| compound | symmetry | case | method | remark | result |
|---|---|---|---|---|---|
| TiMg6O8 | Fm-3m, cubic | uniaxial strain ε = +1% along [001] | r²SCAN | doubtful | me* 3.10 m0 |
| Ir2W3Zr3 | Pmm2, orthorhombic | - | PET-MAD-S 1.6 (machine-learned potential) | - | formation enthalpy -0.24 eV per atom |